Calculated properties

InGeTe2 in R-3m, -1% uniaxial strain along [1-100]; DFT-PBEsol; density of states N(E) averaged over approximately EF ± 0.2 eV 0.407 states/eV per atom; mean Fermi velocity ⟨vF⟩ 7.518 10⁵ m/s; strain energy 0.370 meV/atom; σ (uniaxial, tension positive) -0.454 GPa
Hf4CoP in I422, tetragonal; HISS; density of states N(E) averaged over approximately EF ± 0.2 eV 0.402 states/eV per atom
Rh2ZnAl in Fm-3m, cubic; vdW-DF-cx; density of states N(E) averaged over approximately EF ± 0.2 eV 0.278 states/eV per atom; mean Fermi velocity ⟨vF⟩ 7.864 10⁵ m/s
CrNi2 in Cmcm, orthorhombic, on the lattice of WNi2; DFT-PBEsol; density of states N(E) averaged over approximately EF ± 0.2 eV 0.969 states/eV per atom